DFT results

We ran HSE06 on the (101) Ta3WMo2 surface (P4/mmm) (9.1 Å film) and found that its density of states within about 0.2 eV of the Fermi level is 0.625 states/eV per atom.

We ran LDA on BaW3Se3 (P63/m) (remark: doubtful: it includes the strain energy of another functional's geometry) and found that its formation energy is -0.65 eV per atom.

When the (100) CsCl2 surface (I4/mmm) (9.4 Å film) is calculated with LDA (remark: doubtful: it includes the strain energy of another functional's geometry), the surface energy is 0.26 J/m².

We ran r²SCAN on a neutral vacant Ta site (VTa) in a sheet of NaTaOCl4 (28-atom cell) and found that its ionization energy is 7.84 eV.

When Mg2Hg4SeS5 (P1) is calculated with PBEsol, the hole mass (harmonic mean over directions) is 0.167 m_e, the shear modulus (Hill average) is 15.87 GPa, the Young's modulus (Hill average) is 43.59 GPa, the highest zone-centre vibration of the computed cell is 344.1 cm⁻¹, the energy of mixing from MgHg2S3 and MgHg2Se3 in the Cm structure is 5.714 meV/atom and the Poisson's ratio (Hill average) is 0.373.

When a neutral Hg-on-Cu antisite defect (HgCu) in CuHgF5 (P-1) (28-atom cell) is calculated with PBEsol, the mean outward shift of the defect site's first shell of neighbours is 0.234 Å and the largest shift of a host atom is 0.711 Å.

When the (100) Sr4Sn2Bi5 surface (P2/m) (16.0 Å film) is calculated with LDA (remark: doubtful), the density of states within about 0.2 eV of the Fermi level is 0.620 states/eV per atom.

When I substituting for Te (6-fold site) in a sheet of Bi3Te4 (25% I) is calculated with WC (remark: doubtful), the density of states within about 0.4 eV of the Fermi level is 0.566 states/eV per atom.